Simulation summary

crystal; space group; case; theory; N(E) within ~0.4 eV of EF [states/eV per atom]
CuSn3O4; -; nanosheet; DFT-LDA; 0.232
CaTiIr2Ge; I-4m2; neutral Ti vacancy, 25-atom cell; DFT-LDA; 0.627
tetragonal Ru4WTi5; P4/mmm; -; HSE; 0.347
trigonal ZrHfSbAs; P-3m1; Zn replacing As (next to 6 Zr), 1 in 8; DFT-LDA; 0.433